compound	symmetry	functional	remark	net spin moment [μB/atom]	experimental value
UNi2	P63/mmc	DFT (r2SCAN)	the magnetic order is undecided	0.00	saturation moment per atom = 0.04 μB